DFT results

Within r2SCAN+rVV10, the reaction [C6H5O]* + Hf(NMe2)4 → NMe2* + [C6H5O]Hf(NMe2)3* (Hf(NMe2)4 = tetrakis(dimethylamido)hafnium) at a full inhibitor layer of phenol (bound by phenol → C6H5O* + ½ H2; 2.5 per nm²), less one molecule per cell, on clean (0001) surface of ruthenium (in-plane cell area 1.57 nm²) (remark: an unconfirmed saddle) is found to have a dTS(Hf–O), reacting atoms of 2.13 Å, a dTS(Hf–N), reacting atoms of 3.24 Å and a dTS(N–Ru), reacting atoms of 3.01 Å. The reaction Hf(NO3)4 → Hf(NO3)3* + NO3* at a full inhibitor layer of (dimethylamino)trimethylsilane (bound by SiMe3(NMe2) + H* → SiC3H9* + C2H7N; 2.5 per nm²), less one molecule per cell, on amorphous HfO2 with 6.7 OH per nm² (1.19 nm² cell) was studied in r2SCAN+rVV10 (remark: one patch of a glass that a learned potential made), where its d(Hf–O)_TS, shortest of 4 reacting pairs equals 2.24 Å and its reacting hafnium–oxygen distance at the transition state, longest of 4 equals 3.04 Å.